{"formula": "monoclinic AlNbO4", "xc": "DFT (r2SCAN)", "remark": "without LO-TO splitting", "ω_max(Γ) [cm-1]": 934}